Simulation summary

## Y2Sb (P4/nmm), (100) surface, 11.0 Å film
GAM results
density of states within about 0.2 eV of the Fermi level: 1.137 states/eV per atom

## Ca4Ag3Ge (R-3m), neutral Ca vacancy defect (VCa) (8-fold site), 32-atom cell
DFT-PBEsol results
density of states within about 0.4 eV of the Fermi level: 0.443 states/eV per atom

## Ag2ZnSiO4 (Pc), vanadium substitutional on Si, 1 in 4
DFT-HSE06 results
calculated widest gap near the Fermi level: 2.075 eV
calculated gap between filled and empty levels: 0.000 eV

## CaRu2BGe2 (P4/mmm), Fe substitutional on Ru (FeRu), 1 in 8
DFT-HSE06 results
density of states within about 0.4 eV of the Fermi level: 0.251 states/eV per atom

## CdSn3At8 (Pm)
rVV10 results
formation energy: -0.59 eV per atom

## Fe15GaGe4 (P4/mmm), Si substitutional on Ge (SiGe) (site 2 of 2), 25% Si
DFT-PBEsol results
density of states within about 0.4 eV of the Fermi level: 0.831 states/eV per atom
spin polarisation near the Fermi level: -50.02 %
net spin moment of the cell: 31.82 μB
largest spin moment on one atom: 2.292 μB

## Heusler TaCo2Al, Ir substitutional on Co (IrCo), 1 in 16
DFT-HSE06 results
density of states within about 0.4 eV of the Fermi level: 0.164 states/eV per atom
spin polarisation near the Fermi level: 70.43 %
net spin moment of the cell: 16 μB
largest spin moment on one atom: 1.459 μB

## KCrO2(11-20) surface (P63/mmc), 4.6 Å film
HSEsol results
remark: not the ground state
calculated band gap: 1.87 eV